Calculated properties

r2SCAN+rVV10 with HSE06 band edges predicts that ZrO2 (111) (baddeleyite type) covered by Ta (110) has an electron barrier height of 1.09 eV.

r2SCAN+rVV10 predicts that Au (100) grown on Na2PtO2 (010), fit 2 has a shortest nearest-neighbor distance across the interface of 2.73 Å and a dipole-induced potential shift at the interface of 1.74 eV.

r2SCAN+rVV10 with HSE06 band edges predicts that the Cu2CdSiTe4 (110)/MoSe2 (0001) heterointerface has a valence band offset (Cu2CdSiTe4 relative to MoSe2) of 0.494 eV and a conduction band offset (Cu2CdSiTe4 relative to MoSe2) of 0.232 eV.

r2SCAN+rVV10 with HSE06 band edges predicts that the TiS2 (0001)/DyCl3 (021) heterointerface (remark: 4f levels left out) has a valence band offset (TiS2 relative to DyCl3) of 2.50 eV and a conduction band offset (TiS2 relative to DyCl3) of -1.67 eV.

r2SCAN with HSE06 band edges gives Sr5Ge3 on Ge(001) an electron barrier height of 0.517 eV and a hole barrier height of 0.135 eV.

r2SCAN+rVV10 gives FeNi3 (110) grown on Bi (01-12) a separation work of 2.37 J m⁻², a shortest nearest-neighbor distance across the interface of 2.60 Å and a work function difference (FeNi3 minus Bi) of 0.598 eV.

r2SCAN+rVV10 gives TbHg (110) grown on Cu2SiS3 (010) a shortest nearest-neighbor distance across the interface of 2.74 Å and a dipole-induced potential shift at the interface of -1.12 eV.

HSE06 + spin-orbit coupling predicts that the Al0.75Ga0.25N/In0.25Al0.75N heterojunction (substrate: In0.25Al0.75N(0001)) has a calculated energy gap of Al0.75Ga0.25N of 4.36 eV.

r2SCAN+rVV10 gives R-3m PtTe(0001) on Fd-3m LiGa(111) a separation work of 0.744 J m⁻², a shortest nearest-neighbor distance across the interface of 2.60 Å and a work function difference (PtTe minus LiGa) of 1.55 eV.

r2SCAN+rVV10 with HSE06 band edges predicts that the GeS (001)/cubic SrZrO3 (110) heterointerface has a valence band offset (GeS relative to SrZrO3) of 2.76 eV and a conduction band offset (GeS relative to SrZrO3) of -0.398 eV.

r2SCAN+rVV10 with HSE06 band edges predicts that the Hf2S (0001)/InSe (0001) [P63/mmc] interface (remark: this method failed a lab check: a barrier's change between two metals on one substrate) has an electron barrier height of 0.703 eV and a hole barrier height of 0.419 eV.

r²SCAN predicts that tetragonal RhIr3 (space group I4/mmm) has a work of adhesion on sapphire(0001) (r2SCAN) of 1.36 J m⁻², a γ_int with α-Al₂O₃(0001) (r2SCAN) of 3.01 J m⁻² and a wetting ratio Wa/Wc on α-Al₂O₃(0001) from the r2SCAN meta-GGA of 0.27.